DFT results

r²SCAN run on gadolinium gallium oxide (GdGaO3) [Pnma, No. 62] finished: ρ = 8.11 g/cc, formation energy ΔEcp relative to the most competing phases = 24 meV atom⁻¹, E_coh = 5.99 eV per atom
r²SCAN run on magnesium cadmium sulfide (Mg2CdS3) [P3m1, No. 156], (11-20) slab finished: surface energy σ = 0.69 J m⁻²
HSE run on magnesium beryllium telluride (MgBeTe2) [Pna21, No. 33] finished: calculated Eg^dir = 3.27 eV, calculated E_gap with SO coupling = 2.99 eV
r²SCAN run on intermetallic La2Pd4Ga3 [Cmce, No. 64] finished: calculated energy band gap = 0.00 eV
r²SCAN run on SrCu2SiSe4 [I-42m, No. 121] finished: enthalpy of formation = -0.84 eV per atom
r2SCAN+rVV10 run on Cr2Ge3O12 [P21/c, No. 14] finished: enthalpy of formation = -1.70 eV per atom
r2SCAN+rVV10 run on Cs2Dy2SeS3 [R-3m] finished: bulk modulus K = 46 GPa
HSE run on SbB3N3F3 [P21, No. 4] finished: calculated Eg^dir = 4.49 eV, calculated E_gap with SO coupling = 4.25 eV
r2SCAN+rVV10 run on Nb3Ge5As [C2, No. 5], (201) slab finished: surface energy σ = 1.55 J m⁻²
r²SCAN run on Cs2LaSmS4 [Pmma] finished: ρ = 4.49 g/cc, formation energy ΔEcp relative to the most competing phases = 2 meV atom⁻¹
r2SCAN+rVV10 run on HfSi2N4 [R-3m, No. 166] finished: calculated energy band gap = 2.03 eV
r2SCAN+rVV10 run on La2HfTe4S [Pbam, No. 55] finished: enthalpy of formation = -1.66 eV per atom
r²SCAN run on magnesium nickel germanide (Mg3Ni2Ge) [Fd-3m, No. 227], (331) slab, treated as non-magnetic finished: surface energy σ = 1.34 J m⁻²
TASK run on ZnSiN2 [P41212, No. 92] finished: calculated TASK band gap indirectness (E_dir − Eg) = 0.00 eV
r²SCAN run on intermetallic Zr3Co34Ga33 [P4/m, No. 83] finished: total magnetic moment per atom = 0.00 Bohr magnetons per atom
r2SCANh run on Mg16TcSb7N24 [Pm, No. 6], treated as non-magnetic finished: mean atomic volume = 13.3 Å3/atom
r2SCAN+rVV10 run on Cs2Rb2PdTe2Cl2 [Cmcm, No. 63] finished: mean atomic volume = 34.2 Å3/atom
r²SCAN run on YZn(PO4)(SO4) [I-4m2] finished: total magnetic moment per atom = 0.00 Bohr magnetons per atom
r2SCAN+rVV10 run on Ba11Ga9C60 [Amm2] finished: mean atomic volume = 15.1 Å3/atom
r²SCAN run on Sc3TaC4 [Pm-3m] finished: total magnetic moment per atom = 0.00 Bohr magnetons per atom
r²SCAN run on intermetallic Ni3Pt2 [P4mm, No. 99] finished: ρ = 14.84 g/cc, formation energy ΔEcp relative to the most competing phases = 46 meV atom⁻¹, E_coh = 5.13 eV per atom, N(EF) = 1.10 per eV per atom
r²SCAN run on CeMgSc4Nb6O24 [P-1, No. 2] finished: total magnetic moment per atom = 0.00 Bohr magnetons per atom
r²SCAN run on Tl31Ga(P2O7)8 [P3], no spin finished: mean atomic volume = 16.8 Å3/atom
HSE run on half-Heusler ScPtSb finished: calculated Eg^dir = 1.40 eV
r2SCANh run on TlCu18In8Ga9O36 [P-3m1, No. 164] finished: enthalpy of formation = -1.35 eV per atom
r²SCAN run on GdVO4 [Ia-3d] finished: shear modulus G = 45 GPa, Young's modulus E = 116 GPa
r2SCAN+rVV10 run on Cs4Na3CaSbTe3 [C2/m], (001) surface finished: semilocal IP = 2.24 eV, E_vac − E_CBM (semilocal DFT) = 0.45 eV
r²SCAN run on cesium rubidium lead sulfide (CsRbPbS3) [P-1, No. 2], (1-20) slab finished: ionization potential (IP) = 5.41 eV
r2SCAN+U run on Ba8Cu6I2O15 [Fm-3m, No. 225] finished: shear modulus G = 47 GPa, Young's modulus E = 121 GPa
r²SCAN run on La2NSe [P4/nmm, No. 129], (101) slab finished: surface energy σ = 0.57 J m⁻²
r²SCAN run on Cs4TeO5 [I4, No. 79], (100) slab (remark: perhaps lowered by a distortion) finished: surface energy σ = 0.32 J m⁻²
r²SCAN run on yttrium hafnium zirconium nitride (YHf2ZrN4) [P63/mmc, No. 194] finished: mean atomic volume = 12.4 Å3/atom